DFT results

diamond cubic Si in Fd-3m, interstitial F by hybrid DFT (HSE06) → distance from the F atom to its nearest neighbour, Si (charge +1) 1.75 Å
beta-moly disilicide in P6_222, hexagonal, fluorine substituting for silicon (F_Si) by DD-RSH-CAM (remark: this charge state isn't settled) → distance from the F atom to its nearest neighbour, Si (charge -3) 1.75 Å, displacement of the F atom from the lattice site (charge -3) 0.94 Å, distance from the F atom to its nearest neighbour, Si (charge -5) 1.73 Å, displacement of the F atom from the lattice site (charge -5) 0.71 Å